When the point defect $\mathrm{V_{Ag}}^{×}$ in monoclinic AgGeTaO$_{5}$ (C2/c, No. 15) (32 atoms per supercell) is calculated with r²SCAN, the mean outward NN displacement Δr around the defect is 0.076 Å and the largest host-atom relaxation distance is 0.219 Å.